Within vdW-DF2, HfCp2Me2 adsorbed on Ru(0001), with a quarter layer of O in hcp hollows (2×2) (non-dissociative adsorption, θ = 0.99 nm⁻²) (remark: at best metastable, as a reacted form is lower in r2SCAN+rVV10) is found to have a shortest bond length between an C atom of the adsorbate and an Ru atom of the surface of 2.29 Å.